orthorhombic CaZrO3(010)/double perovskite Ca3WO6(001)
functional: r2SCAN+rVV10 with HSE06 band edges
valence offset (film less substrate): 0.133 eV
conduction offset (film less substrate): 1.15 eV

rock-salt MgO(100)/TiO2(100) (P42/mnm)
functional: r2SCAN+rVV10 with HSE06 band edges
valence offset (film less substrate): -0.551 eV
conduction offset (film less substrate): 2.77 eV

orthorhombic InI(111)/hexagonal SrCuAs(10-12)
functional: r2SCAN+rVV10 with HSE06 band edges
valence offset (film less substrate): -0.995 eV
conduction offset (film less substrate): -0.103 eV

hexagonal BN(0001)/cubic CaF2(111)
functional: r2SCAN+rVV10 with HSE06 band edges
valence offset (film less substrate): 2.73 eV
conduction offset (film less substrate): -1.24 eV

P21/c TaON(100) on Pcca BiGaO3(100), fit 2
functional: r2SCAN+rVV10 with HSE06 band edges
valence offset (film less substrate): 0.317 eV
conduction offset (film less substrate): 0.454 eV

eulytite-type Bi4Ge3O12(100)/cubic GaN(100)
functional: r2SCAN+rVV10 with HSE06 band edges
valence offset (film less substrate): 0.357 eV
conduction offset (film less substrate): 1.94 eV

cubic InSb(110)/cubic SiC2N4(110)
functional: r2SCAN+rVV10 with HSE06 band edges
valence offset (film less substrate): 2.41 eV
conduction offset (film less substrate): -3.06 eV

I4/mmm CaO2(001) on I-42d CuInSe2(110)
functional: r2SCAN+rVV10 with HSE06 band edges
valence offset (film less substrate): -1.73 eV
conduction offset (film less substrate): 2.64 eV

Fm-3m LiCl(100) on P63mc ZnO(10-10)
functional: r2SCAN+rVV10 with HSE06 band edges
valence offset (film less substrate): -1.09 eV
conduction offset (film less substrate): 4.29 eV

C2/c BiVO4(010) on Cmce Bi2TeO6(010)
functional: r2SCAN+rVV10 with HSE06 band edges
valence offset (film less substrate): 0.526 eV
conduction offset (film less substrate): 0.699 eV

monoclinic YTaO4(001)/tetragonal HfO2(100)
functional: r2SCAN+rVV10 with HSE06 band edges
valence offset (film less substrate): -0.851 eV
conduction offset (film less substrate): -1.52 eV

monoclinic BiO2(100)/orthorhombic InVO4(011)
functional: r2SCAN+rVV10 with HSE06 band edges
valence offset (film less substrate): 2.00 eV
conduction offset (film less substrate): -0.334 eV

Fm-3m CaO(100) on P212121 Rb2S5(001)
functional: r2SCAN+rVV10 with HSE06 band edges
valence offset (film less substrate): -0.0889 eV
conduction offset (film less substrate): 2.47 eV

4H-CdBr2(0001) [4H polytype]/trigonal La2O2S(0001), lattice match 2
functional: r2SCAN+rVV10 with HSE06 band edges
valence offset (film less substrate): -2.24 eV
conduction offset (film less substrate): -2.43 eV

pyrochlore La2Sn2O7(100)/rock-salt CdO(100)
functional: r2SCAN+rVV10 with HSE06 band edges
valence offset (film less substrate): 0.321 eV
conduction offset (film less substrate): 3.88 eV

rhombohedral AlF3(01-12)/cubic KCl(100)
functional: r2SCAN+rVV10 with HSE06 band edges
valence offset (film less substrate): -4.80 eV
conduction offset (film less substrate): -0.651 eV

hexagonal BN(0001)/orthorhombic PdP2O6(210)
functional: r2SCAN+rVV10 with HSE06 band edges
valence offset (film less substrate): 1.43 eV
conduction offset (film less substrate): 3.00 eV

cubic Ar(100)/tetragonal MgAs4(100)
functional: r2SCAN+rVV10 with HSE06 band edges
valence offset (film less substrate): -6.06 eV
conduction offset (film less substrate): 2.95 eV

brownmillerite-type Ca2Al2O5(110)/tetragonal SrO2(001)
functional: r2SCAN+rVV10 with HSE06 band edges
valence offset (film less substrate): 0.0529 eV
conduction offset (film less substrate): 0.637 eV

cubic InSb(110)/orthorhombic In4Te3(010)
functional: r2SCAN+rVV10 with HSE06 band edges
valence offset (film less substrate): 0.284 eV
conduction offset (film less substrate): -0.0936 eV

Fm-3m CaF2(110) on Pm-3m SrTiO3(100), fit 4
functional: r2SCAN+rVV10 with HSE06 band edges
valence offset (film less substrate): -3.15 eV
conduction offset (film less substrate): 3.00 eV

cubic NaCl(100)/cubic BaO(100), lattice match 2
functional: r2SCAN+rVV10 with HSE06 band edges
valence offset (film less substrate): -2.80 eV
conduction offset (film less substrate): 0.655 eV

tetragonal GeO2(100)/cubic AlP(100)
functional: r2SCAN+rVV10 with HSE06 band edges
valence offset (film less substrate): -2.84 eV
conduction offset (film less substrate): -1.36 eV

cubic NaCl(100)/orthorhombic InBr(010)
functional: r2SCAN+rVV10 with HSE06 band edges
valence offset (film less substrate): -3.23 eV
conduction offset (film less substrate): 2.15 eV